{"formula": "MgInBi", "sg": "Pnma", "xc": "r2SCAN+SOC", "density of states N(E) averaged over approximately EF ± 0.4 eV [states/eV per atom]": 0.242}
{"formula": "Hf3CN2", "sg": "P-1", "case": "V_{Hf}^{0} (site 1 of 4), supercell of 24 atoms", "xc": "PBEsol", "density of states N(E) averaged over approximately EF ± 0.4 eV [states/eV per atom]": 0.181}
{"formula": "Fe12PtPd3", "sg": "Im-3m", "case": "neutral Pt-on-Pd antisite, 32-atom cell", "xc": "PBEsol", "density of states N(E) averaged over approximately EF ± 0.4 eV [states/eV per atom]": 1.212, "spin polarization near the Fermi level [%]": -35.81, "total spin moment ms of the cell [Bohr magnetons]": 66.38, "largest on-site spin moment [Bohr magnetons]": 2.698}
{"formula": "L10 PtMn", "case": "Si_{Mn}, 1 out of 16", "xc": "r2SCAN", "remark": "not the ground state", "density of states N(E) averaged over approximately EF ± 0.4 eV [states/eV per atom]": 0.280, "spin polarization near the Fermi level [%]": -3.27, "total spin moment ms of the cell [Bohr magnetons]": 67.54, "largest on-site spin moment [Bohr magnetons]": 4.194}